Computed values

| compound | space group | system | functional | result |
|---|---|---|---|---|
| NbVGe₂Sb₂ | P4mm | - | hybrid DFT (HSE06) | calculated energy band gap 0.0 eV |
| HfTa3C2 | P-3m1 | - | WC | density of electronic states g(E) within roughly 0.4 eV on either side of the Fermi level 0.526 states/eV per atom |
| Hf₄ZnAlN₂ | P-6m2 | - | PET-OMat-S (machine-learned potential) | V/N 16 Å^3/atom |
| MnNi₂Al₃ | - | (110) slab, about 8 Å thick, with indium in place of the outermost aluminum | DFT (r2SCAN) | electron work function 4.2 eV |